Calculated properties

1. Sr6HoSc(BO3)6 (R-3): HSE06 (remark: 4f levels left out) computed direct band gap 6.63 eV
2. (0001) Sc8Ti9WB36 surface (R-3m): r2SCAN surface energy per unit area 3.6 J/m²
3. (107) Ba2Cd surface (I4/mmm): r2SCAN+rVV10 E_vac − EF 2.5 eV
4. Sc3NiSi3 (C2/m), (001) surface, no spin: r2SCAN+rVV10 surface energy per unit area 1.7 J/m²